At the r2SCAN meta-GGA level, YZr2N3 (I4/mmm) shows a ρ(300 K) for 8 nm × 8 nm wire (r2SCAN, SOC-corrected where applicable) of 32.3 μΩ-cm, an electron transport relaxation time τtr at 300 K (Drude model, r2SCAN, incl. any SOC correction) of 5.5 fs, a phonon-limited resistivity at 77 K from the Ziman formula (r2SCAN, including any spin-orbit correction) of 2.18 μΩ-cm, a plasma energy ħω_p calculated with r2SCAN, including any SOC shift of 6.29 eV, a d ln ρe-ph/dT at T = 300 K (r2SCAN, SOC-corrected where applicable) of 0.421 % per K and a resistivity anisotropy ρ_max/ρ_min (r2SCAN, with any spin-orbit correction) of 1.26.
At the r2SCAN meta-GGA level, 4H-silver (P6_3/mmc) shows a ρ(300 K) for 8 nm × 8 nm wire (r2SCAN, SOC-corrected where applicable) of 9.6 μΩ-cm, a τ_Drude(300 K) of 29.7 fs, a phonon-limited resistivity at 77 K from the Ziman formula (r2SCAN, including any spin-orbit correction) of 0.38 μΩ-cm, a ħω_p (r²SCAN) of 9.17 eV, a d ln ρe-ph/dT at T = 300 K (r2SCAN, SOC-corrected where applicable) of 0.348 % per K and a resistivity anisotropy ρ_max/ρ_min (r2SCAN, with any spin-orbit correction) of 1.03. Measurements on Ag (Fm-3m) find a plasma energy of 9.01 eV.
At the r2SCAN meta-GGA level, Mn5Si3-type Zr5Si3 shows a ρ(300 K) for 8 nm × 8 nm wire (r2SCAN, SOC-corrected where applicable) of 34.0 μΩ-cm, an electron transport relaxation time τtr at 300 K (Drude model, r2SCAN, incl. any SOC correction) of 16.2 fs, a phonon-limited resistivity at 77 K from the Ziman formula (r2SCAN, including any spin-orbit correction) of 5.12 μΩ-cm, a plasma energy ħω_p calculated with r2SCAN, including any SOC shift of 2.80 eV, a phonon-limited TCR at 300 K of 0.374 % per K and a resistivity anisotropy ρ_max/ρ_min (r2SCAN, with any spin-orbit correction) of 2.03.
According to r2SCAN meta-GGA, Zn2InSe4 (I-4) has a ρ(300 K) for 8 nm × 8 nm wire (r2SCAN, SOC-corrected where applicable) of 85.0 μΩ-cm, a τ_Drude(300 K) of 10.78 fs, a phonon-limited resistivity at 77 K from the Ziman formula (r2SCAN, including any spin-orbit correction) of 12.28 μΩ-cm, a ħω_p (r²SCAN) of 2.75 eV, a d ln ρe-ph/dT at T = 300 K (r2SCAN, SOC-corrected where applicable) of 0.347 % per K and a resistivity anisotropy ρ_max/ρ_min (r2SCAN, with any spin-orbit correction) of 1.08.
According to r2SCAN meta-GGA, LaPd2 (Cmcm) has a ρ(300 K) for 8 nm × 8 nm wire (r2SCAN, SOC-corrected where applicable) of 41.8 μΩ-cm, a τ_Drude(300 K) of 14.2 fs, a phonon-limited resistivity at 77 K from the Ziman formula (r2SCAN, including any spin-orbit correction) of 5.86 μΩ-cm, a ħω_p (r²SCAN) of 3.57 eV, a d ln ρe-ph/dT at T = 300 K (r2SCAN, SOC-corrected where applicable) of 0.342 % per K and a resistivity anisotropy ρ_max/ρ_min (r2SCAN, with any spin-orbit correction) of 2.25.
At the r2SCAN meta-GGA level, FeB-type zirconium monogermanide shows a ρ(300 K) for 8 nm × 8 nm wire (r2SCAN, SOC-corrected where applicable) of 69.9 μΩ-cm, an electron transport relaxation time τtr at 300 K (Drude model, r2SCAN, incl. any SOC correction) of 32.1 fs, a phonon-limited resistivity at 77 K from the Ziman formula (r2SCAN, including any spin-orbit correction) of 3.69 μΩ-cm, a plasma energy ħω_p calculated with r2SCAN, including any SOC shift of 2.37 eV, a d ln ρe-ph/dT at T = 300 K (r2SCAN, SOC-corrected where applicable) of 0.370 % per K and a resistivity anisotropy ρ_max/ρ_min (r2SCAN, with any spin-orbit correction) of 1.14.
At the r2SCAN meta-GGA level, Zr3GaN (Cmcm) shows a ρ(300 K) for 8 nm × 8 nm wire (r2SCAN, SOC-corrected where applicable) of 23.7 μΩ-cm, an electron transport relaxation time τtr at 300 K (Drude model, r2SCAN, incl. any SOC correction) of 9.9 fs, a phonon-limited resistivity at 77 K from the Ziman formula (r2SCAN, including any spin-orbit correction) of 4.40 μΩ-cm, a plasma energy ħω_p calculated with r2SCAN, including any SOC shift of 3.84 eV, a d ln ρe-ph/dT at T = 300 K (r2SCAN, SOC-corrected where applicable) of 0.380 % per K and a resistivity anisotropy ρ_max/ρ_min (r2SCAN, with any spin-orbit correction) of 5.22.
At the r2SCAN meta-GGA level, Sc4TiN5 (I4/mmm) shows a ρ(300 K) for 8 nm × 8 nm wire (r2SCAN, SOC-corrected where applicable) of 51.5 μΩ-cm, an electron transport relaxation time τtr at 300 K (Drude model, r2SCAN, incl. any SOC correction) of 12.5 fs, a phonon-limited resistivity at 77 K from the Ziman formula (r2SCAN, including any spin-orbit correction) of 2.53 μΩ-cm, a plasma energy ħω_p calculated with r2SCAN, including any SOC shift of 3.57 eV, a d ln ρe-ph/dT at T = 300 K (r2SCAN, SOC-corrected where applicable) of 0.444 % per K and a resistivity anisotropy ρ_max/ρ_min of 2.06.
At the r2SCAN meta-GGA level, WC-type ruthenium monoboride shows a ρ(300 K) for 8 nm × 8 nm wire (r2SCAN, SOC-corrected where applicable) of 11.1 μΩ-cm, an electron transport relaxation time τtr at 300 K (Drude model, r2SCAN, incl. any SOC correction) of 20.8 fs, an electron-phonon resistivity at 77 K in the Ziman approximation of 0.42 μΩ-cm, a plasma energy ħω_p calculated with r2SCAN, including any SOC shift of 5.98 eV, a d ln ρe-ph/dT at T = 300 K (r2SCAN, SOC-corrected where applicable) of 0.445 % per K and a resistivity anisotropy ρ_max/ρ_min (r2SCAN, with any spin-orbit correction) of 3.69.
At the r2SCAN meta-GGA level, Zr3N (R-3c) shows a ρ(300 K) for 8 nm × 8 nm wire (r2SCAN, SOC-corrected where applicable) of 58.2 μΩ-cm, an electron transport relaxation time τtr at 300 K (Drude model, r2SCAN, incl. any SOC correction) of 7.9 fs, a phonon-limited resistivity at 77 K from the Ziman formula (r2SCAN, including any spin-orbit correction) of 8.72 μΩ-cm, a plasma energy ħω_p calculated with r2SCAN, including any SOC shift of 3.08 eV, a d ln ρe-ph/dT at T = 300 K (r2SCAN, SOC-corrected where applicable) of 0.386 % per K and a resistivity anisotropy ρ_max/ρ_min (r2SCAN, with any spin-orbit correction) of 1.66.
According to r2SCAN meta-GGA, Y5Mg4Ru4 (I4/mmm) (spin-orbit: if heavy) has a ρ(300 K) for 8 nm × 8 nm wire (r2SCAN, SOC-corrected where applicable) of 16.1 μΩ-cm.
According to r2SCAN meta-GGA, ScMg2Zn (I4/mmm) has a ρ(300 K) for 8 nm × 8 nm wire (r2SCAN, SOC-corrected where applicable) of 30.9 μΩ-cm, an electron transport relaxation time τtr at 300 K (Drude model, r2SCAN, incl. any SOC correction) of 21.1 fs, a phonon-limited resistivity at 77 K from the Ziman formula (r2SCAN, including any spin-orbit correction) of 2.30 μΩ-cm, a plasma energy ħω_p calculated with r2SCAN, including any SOC shift of 3.85 eV, a d ln ρe-ph/dT at T = 300 K (r2SCAN, SOC-corrected where applicable) of 0.368 % per K and a resistivity anisotropy ρ_max/ρ_min of 1.00.
According to r2SCAN meta-GGA, titanium monoxide (P-62m) has a ρ(300 K) for 8 nm × 8 nm wire (r2SCAN, SOC-corrected where applicable) of 68.4 μΩ-cm, an electron transport relaxation time τtr at 300 K (Drude model, r2SCAN, incl. any SOC correction) of 53.1 fs, a phonon-limited resistivity at 77 K from the Ziman formula (r2SCAN, including any spin-orbit correction) of 1.67 μΩ-cm, a plasma energy ħω_p calculated with r2SCAN, including any SOC shift of 1.93 eV, a d ln ρe-ph/dT at T = 300 K (r2SCAN, SOC-corrected where applicable) of 0.454 % per K and a resistivity anisotropy ρ_max/ρ_min (r2SCAN, with any spin-orbit correction) of 1.14.
At the r2SCAN meta-GGA level, CrB-type YSi (Cmcm) shows a ρ(300 K) for 8 nm × 8 nm wire (r2SCAN, SOC-corrected where applicable) of 17.1 μΩ-cm, an electron transport relaxation time τtr at 300 K (Drude model, r2SCAN, incl. any SOC correction) of 14.5 fs, a phonon-limited resistivity at 77 K from the Ziman formula (r2SCAN, including any spin-orbit correction) of 2.65 μΩ-cm, a plasma energy ħω_p calculated with r2SCAN, including any SOC shift of 3.79 eV, a d ln ρe-ph/dT at T = 300 K (r2SCAN, SOC-corrected where applicable) of 0.388 % per K and a resistivity anisotropy ρ_max/ρ_min of 6.22.
At the r2SCAN meta-GGA level, Sc4Ru7Ge6 (Im-3m) shows a ρ(300 K) for 8 nm × 8 nm wire (r2SCAN, SOC-corrected where applicable) of 123.7 μΩ-cm, an electron transport relaxation time τtr at 300 K (Drude model, r2SCAN, incl. any SOC correction) of 10.5 fs, a phonon-limited resistivity at 77 K from the Ziman formula (r2SCAN, including any spin-orbit correction) of 14.41 μΩ-cm, a plasma energy ħω_p calculated with r2SCAN, including any SOC shift of 2.22 eV, a phonon-limited TCR at 300 K of 0.363 % per K and a resistivity anisotropy ρ_max/ρ_min (r2SCAN, with any spin-orbit correction) of 1.00.
At the r2SCAN meta-GGA level, Ti8C3N4 (I4/mmm) (spin-orbit: if heavy) shows a ρ(300 K) for 8 nm × 8 nm wire (r2SCAN, SOC-corrected where applicable) of 43.5 μΩ-cm.
According to r2SCAN meta-GGA, Y3CuAl3Si2 (P-62m) has a ρ(300 K) for 8 nm × 8 nm wire (r2SCAN, SOC-corrected where applicable) of 49.0 μΩ-cm, an electron transport relaxation time τtr at 300 K (Drude model, r2SCAN, incl. any SOC correction) of 11.1 fs, a phonon-limited resistivity at 77 K from the Ziman formula (r2SCAN, including any spin-orbit correction) of 4.17 μΩ-cm, a ħω_p (r²SCAN) of 3.50 eV, a d ln ρe-ph/dT at T = 300 K (r2SCAN, SOC-corrected where applicable) of 0.385 % per K and a resistivity anisotropy ρ_max/ρ_min (r2SCAN, with any spin-orbit correction) of 1.62.
At the r2SCAN meta-GGA level, Nb3GaC2 (P6_3/mmc) shows a ρ(300 K) for 8 nm × 8 nm wire (r2SCAN, SOC-corrected where applicable) of 82.6 μΩ-cm, a τ_Drude(300 K) of 11.7 fs, a phonon-limited resistivity at 77 K from the Ziman formula (r2SCAN, including any spin-orbit correction) of 6.23 μΩ-cm, a ħω_p (r²SCAN) of 2.55 eV, a d ln ρe-ph/dT at T = 300 K (r2SCAN, SOC-corrected where applicable) of 0.450 % per K and a resistivity anisotropy ρ_max/ρ_min (r2SCAN, with any spin-orbit correction) of 1.73.
According to r2SCAN meta-GGA, rock-salt zirconium carbide (Fm-3m) has a ρ(300 K) for 8 nm × 8 nm wire (r2SCAN, SOC-corrected where applicable) of 46.4 μΩ-cm, an electron transport relaxation time τtr at 300 K (Drude model, r2SCAN, incl. any SOC correction) of 25.9 fs, a phonon-limited resistivity at 77 K from the Ziman formula (r2SCAN, including any spin-orbit correction) of 0.92 μΩ-cm, a plasma energy ħω_p calculated with r2SCAN, including any SOC shift of 3.22 eV, a phonon-limited TCR at 300 K of 0.504 % per K and a resistivity anisotropy ρ_max/ρ_min (r2SCAN, with any spin-orbit correction) of 1.00.
According to r2SCAN meta-GGA, ScRh3Ge2 (P63/mmc) has a ρ(300 K) for 8 nm × 8 nm wire (r2SCAN, SOC-corrected where applicable) of 16.9 μΩ-cm, an electron transport relaxation time τtr at 300 K (Drude model, r2SCAN, incl. any SOC correction) of 16.2 fs, a phonon-limited resistivity at 77 K from the Ziman formula (r2SCAN, including any spin-orbit correction) of 1.86 μΩ-cm, a ħω_p (r²SCAN) of 5.10 eV, a d ln ρe-ph/dT at T = 300 K (r2SCAN, SOC-corrected where applicable) of 0.361 % per K and a resistivity anisotropy ρ_max/ρ_min (r2SCAN, with any spin-orbit correction) of 5.06.
At the r2SCAN meta-GGA level, Y2Rh3In (R-3m) (spin-orbit: if heavy) shows a ρ(300 K) for 8 nm × 8 nm wire (r2SCAN, SOC-corrected where applicable) of 34.5 μΩ-cm.
According to r2SCAN meta-GGA, molybdenum mononitride (P6_3/mmc) has a ρ(300 K) for 8 nm × 8 nm wire (r2SCAN, SOC-corrected where applicable) of 19.3 μΩ-cm, an electron transport relaxation time τtr at 300 K (Drude model, r2SCAN, incl. any SOC correction) of 5.6 fs, a phonon-limited resistivity at 77 K from the Ziman formula (r2SCAN, including any spin-orbit correction) of 2.17 μΩ-cm, a plasma energy ħω_p calculated with r2SCAN, including any SOC shift of 6.83 eV, a d ln ρe-ph/dT at T = 300 K (r2SCAN, SOC-corrected where applicable) of 0.406 % per K and a resistivity anisotropy ρ_max/ρ_min of 4.13.
At the r2SCAN meta-GGA level, Zr3O (R-3c) shows a ρ(300 K) for 8 nm × 8 nm wire (r2SCAN, SOC-corrected where applicable) of 54.9 μΩ-cm, an electron transport relaxation time τtr at 300 K (Drude model, r2SCAN, incl. any SOC correction) of 18.7 fs, a phonon-limited resistivity at 77 K from the Ziman formula (r2SCAN, including any spin-orbit correction) of 8.18 μΩ-cm, a plasma energy ħω_p calculated with r2SCAN, including any SOC shift of 2.13 eV, a d ln ρe-ph/dT at T = 300 K (r2SCAN, SOC-corrected where applicable) of 0.373 % per K and a resistivity anisotropy ρ_max/ρ_min (r2SCAN, with any spin-orbit correction) of 2.30.
At the r2SCAN meta-GGA level, LaZr4N5 (I4/m) shows a ρ(300 K) for 8 nm × 8 nm wire (r2SCAN, SOC-corrected where applicable) of 34.6 μΩ-cm, a τ_Drude(300 K) of 4.45 fs, a phonon-limited resistivity at 77 K from the Ziman formula (r2SCAN, including any spin-orbit correction) of 2.80 μΩ-cm, a ħω_p (r²SCAN) of 6.55 eV, a d ln ρe-ph/dT at T = 300 K (r2SCAN, SOC-corrected where applicable) of 0.408 % per K and a resistivity anisotropy ρ_max/ρ_min (r2SCAN, with any spin-orbit correction) of 1.03.
At the r2SCAN meta-GGA level, Ni2TiIn (Fm-3m) shows a ρ(300 K) for 8 nm × 8 nm wire (r2SCAN, SOC-corrected where applicable) of 63.9 μΩ-cm, an electron transport relaxation time τtr at 300 K (Drude model, r2SCAN, incl. any SOC correction) of 5.7 fs, an electron-phonon resistivity at 77 K in the Ziman approximation of 11.18 μΩ-cm, a plasma energy ħω_p calculated with r2SCAN, including any SOC shift of 3.93 eV, a d ln ρe-ph/dT at T = 300 K (r2SCAN, SOC-corrected where applicable) of 0.348 % per K and a resistivity anisotropy ρ_max/ρ_min (r2SCAN, with any spin-orbit correction) of 1.00.
At the r2SCAN meta-GGA level, Y2NiZnSi2 (P-6m2) (spin-orbit: if heavy) shows a ρ(300 K) for 8 nm × 8 nm wire (r2SCAN, SOC-corrected where applicable) of 77.7 μΩ-cm.
According to r2SCAN meta-GGA, YZr3N4 (Pm-3m) has a ρ(300 K) for 8 nm × 8 nm wire (r2SCAN, SOC-corrected where applicable) of 24.9 μΩ-cm, an electron transport relaxation time τtr at 300 K (Drude model, r2SCAN, incl. any SOC correction) of 5.3 fs, an electron-phonon resistivity at 77 K in the Ziman approximation of 1.59 μΩ-cm, a plasma energy ħω_p calculated with r2SCAN, including any SOC shift of 7.42 eV, a d ln ρe-ph/dT at T = 300 K (r2SCAN, SOC-corrected where applicable) of 0.423 % per K and a resistivity anisotropy ρ_max/ρ_min (r2SCAN, with any spin-orbit correction) of 1.00.
According to r2SCAN meta-GGA, Nb2Rh5 (Cmmm) (spin-orbit: if heavy) has a ρ(300 K) for 8 nm × 8 nm wire (r2SCAN, SOC-corrected where applicable) of 24.3 μΩ-cm.
At the r2SCAN meta-GGA level, TiMoAs2 (P2_1/m) (spin-orbit: if heavy) shows a ρ(300 K) for 8 nm × 8 nm wire (r2SCAN, SOC-corrected where applicable) of 111.4 μΩ-cm.
According to r2SCAN meta-GGA, TiNb5C4 (C2/m) has a ρ(300 K) for 8 nm × 8 nm wire (r2SCAN, SOC-corrected where applicable) of 42.9 μΩ-cm, an electron transport relaxation time τtr at 300 K (Drude model, r2SCAN, incl. any SOC correction) of 12.9 fs, a phonon-limited resistivity at 77 K from the Ziman formula (r2SCAN, including any spin-orbit correction) of 4.36 μΩ-cm, a plasma energy ħω_p calculated with r2SCAN, including any SOC shift of 3.08 eV, a d ln ρe-ph/dT at T = 300 K (r2SCAN, SOC-corrected where applicable) of 0.427 % per K and a resistivity anisotropy ρ_max/ρ_min of 2.71.
According to r2SCAN meta-GGA, Sc5GeS5 (C2/m) has a ρ(300 K) for 8 nm × 8 nm wire (r2SCAN, SOC-corrected where applicable) of 44.1 μΩ-cm, an electron transport relaxation time τtr at 300 K (Drude model, r2SCAN, incl. any SOC correction) of 21.5 fs, an electron-phonon resistivity at 77 K in the Ziman approximation of 2.32 μΩ-cm, a plasma energy ħω_p calculated with r2SCAN, including any SOC shift of 2.95 eV, a d ln ρe-ph/dT at T = 300 K (r2SCAN, SOC-corrected where applicable) of 0.401 % per K and a resistivity anisotropy ρ_max/ρ_min (r2SCAN, with any spin-orbit correction) of 1.27.
According to r2SCAN meta-GGA, LaPd2In (P63/mmc) has a ρ(300 K) for 8 nm × 8 nm wire (r2SCAN, SOC-corrected where applicable) of 27.8 μΩ-cm, an electron transport relaxation time τtr at 300 K (Drude model, r2SCAN, incl. any SOC correction) of 10.8 fs, a phonon-limited resistivity at 77 K from the Ziman formula (r2SCAN, including any spin-orbit correction) of 4.25 μΩ-cm, a plasma energy ħω_p calculated with r2SCAN, including any SOC shift of 4.76 eV, a d ln ρe-ph/dT at T = 300 K (r2SCAN, SOC-corrected where applicable) of 0.343 % per K and a resistivity anisotropy ρ_max/ρ_min of 2.57.